Calculated properties

[HSE06 hybrid DFT] a Ge dangling bond (backed by two Si and one Ge) near the interface of SiO2 on relaxed Si0.25Ge0.75(001), 0.9 Å into the Si0.25Ge0.75 from interface 1, total charge 0, reaction: Ge-H + H′2 → Ge-H′ + HH′ (remark: one path at one site in one model; the products have a lower arrangement; this method missed its lab check): energy of the final state relative to the neutral passivated site alone and H2 in the gas = 0.75 eV